First-principles data

- Ta3W2Mo3 in Immm: EAM (force field) compression modulus 236 GPa
- Co6Ge3Mn2V in Immm, No. 71: r²SCAN compression modulus 206 GPa
- At3La in Cmcm, No. 63: rVV10 compression modulus 21 GPa
- BiIrO6Sr2 in P-1, No. 2: PBEsol (remark: not the ground state) compression modulus 129 GPa